[rev-vdW-DF2] Ni(CH3)Cl on the Al/Ni-terminated (110) surface of NiAl: Ni-Cl bond length within the adsorbate = 2.18 Å